Simulation summary

monoclinic K3Ce3HgSe8 (space group #12)
functional: r2SCAN+rVV10
plasma frequency: 0.08 eV
rms Fermi velocity: 0.08 ×10⁵ m/s
resistivity times mean free path: 641 ×10⁻¹⁶ Ω m²
lowest plasma frequency: 0.01 eV
highest plasma frequency: 0.14 eV
resistivity times mean free path along best axis: 226 ×10⁻¹⁶ Ω m²

rhombohedral Ni3Ga2 (space group #166)
functional: r2SCAN meta-GGA
plasma frequency: 4.96 eV
rms Fermi velocity: 5.55 ×10⁵ m/s
resistivity times mean free path: 11.6 ×10⁻¹⁶ Ω m²
lowest plasma frequency: 3.96 eV
highest plasma frequency: 5.39 eV
resistivity times mean free path along best axis: 10.0 ×10⁻¹⁶ Ω m²